DFT results

crystal	space group	case	method	remark	result
β-Si3N4	-	Si-site Bi, charge -1, Bi relaxed off the site, like an interstitial beside a vacancy, no free-carrier scattering, 1e20 defects/cm³	HSE06 (partly with r2SCAN force constants) + T-matrix and Boltzmann transport	the same calculation in r2SCAN missed its lab check on dopants that give free carriers; the defect's scattering is probably a little low; this method makes the pure crystal's conductivity far too high	⟨τph-def⁻¹⟩ at 2 THz (IFC perturbation only) 1.4 ns⁻¹; ⟨τph-def⁻¹⟩ at 3 THz (IFC perturbation only) 20 ns⁻¹; ⟨τph-def⁻¹⟩ at 4 THz (IFC perturbation only) 23 ns⁻¹; ⟨τph-def⁻¹⟩ at 6 THz (IFC perturbation only) 190 ns⁻¹; ⟨τph-def⁻¹⟩ at 8 THz (IFC perturbation only) 190 ns⁻¹; ⟨τph-def⁻¹⟩ at 12 THz (IFC perturbation only) 170 ns⁻¹
bare tetragonal SrTiO3(001), SrO-ended	-	ordered monolayer of the phosphonic acid C10H6F17O3P (R-PO(OH)2 → RPO3H* + H*, R = 1H,1H,2H,2H-perfluorodecyl, H* on a surface anion), 1.65 molecules per nm², 1 per cell	rev-vdW-DF2	not checked against measurements; protons moved, so the layer isn't quite the equation's product	grafting energy per molecule from the vapour onto the ungrafted surface (favourable when negative) -3.95 eV; ΔE_rxn per unit area (vs uncoated surface + gas, negative if exothermic) -6.5 eV/nm²
clean (100) surface of silicon with buckled dimers in a p(2×2) arrangement	-	one impact of a neutral 75 eV Ar atom, incident along the normal, on a line that passes 1.79 Å from Si at the top and 0.84 Å from Si 1.4 Å below the top, slab at 0 K	RPBE on r2SCAN geometries	not checked against measurements; the slab is thin for this impact; not converged with the k-mesh; one trajectory, not a mean	post-impact energy of the relaxed slab and all species leaving it, kinetic energy excluded, with respect to the original slab and the isolated projectile 11.10 eV
amorphous InGaO_x (In/Ga = 1/1)	-	In atom (bonded to 6 O; 2.97 Å from the defect) at interstitial H (charge -1; as H on metal; nearest metals Ga at 1.8 Å, In at 1.9 Å, In at 3.0 Å, In at 3.6 Å and In at 3.7 Å)	r²SCAN	such values missed their lab check, which had only other elements; a learned potential made the glass; usually not the lowest form at this charge; includes a lasting rearrangement of the glass	¹¹⁵In C_Q 247 MHz; asymmetry parameter η of the electric field gradient tensor 0.71
lone zirconium atom on a free-standing one-layer 1H-MoTe2 membrane with one missing Te atom in the top face	-	where it lands from above	r2SCAN+rVV10	-	Bader charge of Zr 1.19 e; Hirshfeld magnetic moment of Zr 0.00 μB; total spin moment M_tot 0.0 μB; nearest-neighbour Zr–Mo distance 2.72 Å
BF3 adsorbed on bare GaAs(110)	-	coverage 0.74 per nm², intact	r2SCAN+rVV10	this method missed its lab check	adsorbate binding energy Eb (more negative = stronger binding) -0.53 eV
Hf0.5Zr0.5O2 (Pbcn, SG 60) with titanium at 12.5% of cation sites	-	clamped to the polar phase's (001) plane at 0% biaxial strain, in its own lowest orientation, one quasi-random Hf14Zr14Ti4O64 cell	r²SCAN	not checked against measurements	shortest edge length of the pseudo-cubic unit cell 5.009 Å; median of the three pseudocubic lattice parameters 5.266 Å; max(apc, bpc, cpc) 5.588 Å
AlN	P63mc, hexagonal	V replacing Al at a screw-type threading dislocation with a c-type Burgers vector, Burgers vector [0001], line along [0001], lowest core structure found, one defect per 10.0 Å of line	r²SCAN	-	distance between V and its closest neighboring atom at the core, charge 0 1.96 Å; Löwdin Q(V), core site, charge state 0 1.32 e; m_Hirshfeld(V) at the dislocation core, q = 0 1.85 μB; distance r from the core center, most stable site, charge state 0 1.9 Å; excess Voronoi volume, in the undecorated dislocation core, of the lowest-energy site for defect charge 0 18.8 %